First-principles data

crystal, system, functional, remark, ¹⁷O C_Q [MHz]
low-density amorphous InGaZnO₄ (5.24 g/cm³), "O atom (bonded to 1 In, 1 Ga and 2 Zn; to 1 In, 1 Ga and 1 Zn without the defect; 3.09 Å from the defect) at interstitial H (charge -1; as a hydroxyl; nearest metals Ga at 2.4 Å, Zn at 2.8 Å, In at 2.9 Å, Ga at 3.0 Å and Ga at 3.2 Å)", LAK on r2SCAN geometries, "such values missed their lab check; a learned potential made the glass; it may ionize in a larger cell; metals trap two of the electrons, and in HSE06 such forms are almost never as stable as charge +1; includes a lasting rearrangement of the glass", -2.76